DFT results

r2SCAN predicts that FeAl3Si2 (I4cm, No. 108) has a shear modulus G of 84.4 GPa, an E of 207 GPa, a Poisson ratio of 0.23, a density of 3.74 g/cm3, a bulk modulus (K) of 127 GPa and a universal elastic anisotropy (AU) of 0.07.
r2SCAN+rVV10 predicts that RbCuScSe3 (P21/m, No. 11) has a volume of 25.9 Å³ per atom.
r2SCAN gives Pd2PtAu8 (C2/m) a DOS(EF) (with SOC) of 0.31 per eV per atom.
r2SCAN predicts that CuMn5S8 (F-43m, No. 216) has an avg. Bader charge (Cu) of 0.63 e, an avg. Bader charge (Mn) of 1.32 e and an avg. Bader charge (S) of -0.90 e.
r2SCAN+U predicts that Cs2AcPu3O12 (C2/m, No. 12) has a shortest Pu–O bond length of 1.80 Å, a shortest Ac–O bond length of 2.65 Å and a shortest Cs–O bond length of 2.92 Å.
r2SCAN+rVV10 predicts that Cs2AgHg2Br8 (C2/m, No. 12) has a 4d-projected local density of states at the Fermi level per eV per silver atom of 0.56, a 5d-projected local density of states at the Fermi level per eV per mercury atom of 0.001 and a 4p-projected local density of states at the Fermi level per eV per bromine atom of 0.20.
r2SCAN+rVV10 gives Sr3Y3ScTe8 (R-3m, No. 166) an average Bader volume of Sr of 20.1 Å^3, an average Bader volume of Y of 16.9 Å^3, an average Bader volume of Sc of 12.8 Å^3 and an average Bader volume of Te of 47.4 Å^3.
r2SCAN+rVV10 gives Sn3TeSe6 (P21/m, No. 11) a shortest Te–Se bond length of 2.59 Å and a shortest Sn–Se bond length of 2.69 Å.